First-principles data

We ran HSE06 ΔSCF on r2SCAN+rVV10 geometries on an I atom (bonded to Al of the surface) of reacted SiI4 (split into I3Si (on Al and O) and I (on Al)) on Al2O3(0001) (α phase, clean surface) (adsorbate coverage of 0.73 per nm²) (remark: its lab check passed, but had no case like this; other products may be lower) and found that its I 3d5/2 binding energy (referenced to the vacuum level of the adsorbate-free surface, calibrated to one measured line) is 624.82 eV. We ran PBEsol on HSE06 geometries on an O vacancy (charge +1; spin moment 1 μB; 5.9 Å into the amorphous SiO2 from the interface; nearest its centre are Si at 1.9 Å, O at 2.3 Å and Si at 2.5 Å) in a stack of a-Al2O3 on a-SiO2 (remark: atoms' shifts narrowly missed their lab check; one small model of the interface) and found that its defect-induced initial-state Si 2p CLS of a single atom at 1.9 Å from the centre of the defect is 0.23 eV, its defect-induced initial-state O 1s CLS of a single atom at 2.3 Å from the centre of the defect is 0.97 eV, its defect-induced initial-state Si 2p CLS of a single atom at 2.5 Å from the centre of the defect is 2.26 eV, its defect-induced initial-state O 1s CLS of a single atom at 2.6 Å from the centre of the defect is 0.78 eV, its defect-induced initial-state O 1s CLS of a single atom at 2.8 Å from the centre of the defect is 2.44 eV and its defect-induced initial-state O 1s CLS of a single atom at 2.9 Å from the centre of the defect is 2.27 eV. When the etch reaction NiCl2(s) + 2 H2(g) → NiH2(g) + 2 HCl(g) of bulk solid NiCl2 in R-3m is calculated with RPBE//r2SCAN+rVV10 (remark: only r2SCAN+rVV10 has a lab check's verdict; another spin state is close in energy), the overall reaction energy per atom removed is 3.73 eV. When the gas-phase reaction Co(MeCp)(chd) + NH3 → Co(NH2)(chd) + MeCpH (chd: 1,3-cyclohexadiene) is calculated with CCSD(T)//PBE0-D3(BJ) (remark: not checked against measurements; a ground state's spin is unsure; a large T1 diagnostic), the ΔH_rxn at 298 K is 246.5 kJ mol⁻¹. When O atom elimination from GeOCl upon gas-phase electron capture to leave the GeCl⁻ anion is calculated with B2GP-PLYP-D3(BJ)//ωB97X-D3(BJ) (remark: not checked against measurements), the 0 K thermochemical limit for the reaction is 2.62 eV. We ran HSE06 on r2SCAN+rVV10 geometries on ZrO2:Y (Pca2₁, 6.25% cation-site substitution, 1.56% of O sites vacant for charge balance) ((111)-oriented film at -3% epitaxial strain, biaxial, one Zr30Y2O63 special quasirandom structure, uniform switching through the Pbcm phase, oxygen ions passing through the cation planes) and found that its calculated energy band gap (at the transition state) is 4.49 eV. When (1-ethyl-1,4-cyclohexadiene)(ethylbenzene)ruthenium adsorbed on a full inhibitor layer of trimethoxy(propyl)silane (bound by Si(nPr)(OMe)3 → SiC6H15O3* + ½ H2; 1.9 per nm²), less one molecule per cell, on bare Ru(0001) (1.57 nm² cell) is calculated with optB88-vdW//r2SCAN+rVV10 (remark: not checked against measurements), the energy change on adsorption of the intact molecule (negative if bound) is -1.54 eV. We ran RPBE//r2SCAN+rVV10 on the etch step (*O)Si(CH3)3 + HI(g) → (*O)SiI(CH3)2 + CH4(g) (HI replacing CH3) on trimethylsilyl-passivated SiO2 (101) surface (α-cristobalite model) with 2.4 ≡Si-O-SiMe3 and 2.4 OH per nm² (1.63 nm² surface cell) (remark: not checked against measurements) and found that its adsorption energy of the unreacted molecule (negative = exothermic) is 0.12 eV, its energy of reaction between the separated reactants and the separated products is -0.95 eV, its reaction energy from the separated reactants to the separated products, at the best site found is -0.83 eV, its energy of the adsorbed products relative to the separated reactants, before desorption is -0.66 eV and its desorption energy of the product molecule is -0.29 eV.